[PBEsol] CuZn₃O₄ (space group Cm, No. 8): E_f = -1.17 eV/atom
[rev-vdW-DF2] AuInSn2 (space group P-3m1) (remark: doubtful: it includes the strain energy of another functional's geometry): E_f = -0.07 eV/atom
[TPSS] Cr₂HfTiN₄ (space group P2/m, No. 10) (remark: doubtful: it includes the strain energy of another functional's geometry): E_f = -1.17 eV/atom
[PBE+D3(BJ)] K4GeCS6 (space group P-62m) (remark: doubtful: it includes the strain energy of another functional's geometry): E_f = -0.80 eV/atom